First-principles data

We ran r2SCAN on MgZr$_{5}$Rh$_{6}$ (space group Immm, #71) and found that its Re ε$_{r}$ at 633 nm wavelength is 0.24 and its ε″(633 nm) is 12.
We ran r2SCAN on Sr3Pd4Ge2 (space group C2/m) and found that its Re ε$_{r}$ at 633 nm wavelength is 0.09 and its ε″(633 nm) is 11.
We ran r2SCAN on Sc4ZrN4 (space group I4/m) and found that its Re ε$_{r}$ at 633 nm wavelength is -2.4 and its ε″(633 nm) is 7.0.
We ran r2SCAN on Zn$_{3}$Ga$_{2}$Al (space group P6$_{3}$/mmc, #194) and found that its Re ε$_{r}$ at 633 nm wavelength is -55 and its ε″(633 nm) is 12.
We ran r2SCAN on CoIrTe6 (space group #148) and found that its Re ε$_{r}$ at 633 nm wavelength is 5.1 and its ε″(633 nm) is 29.
We ran r2SCAN on SrY(BO$_{3}$)$_{2}$ (space group R$\bar{3}$, #148) and found that its Re ε$_{r}$ at 633 nm wavelength is 1.5 and its ε″(633 nm) is 1.0.
We ran r2SCAN on MgWPd$_{6}$ (space group P4/mmm, #123) and found that its Re ε$_{r}$ at 633 nm wavelength is 2.4 and its ε″(633 nm) is 36.
When Y$_{4}$Pd$_{2}$O (space group P2$_{1}$/m, #11) is calculated with r2SCAN, the Re ε$_{r}$ at 633 nm wavelength is -3.6 and the ε″(633 nm) is 9.1.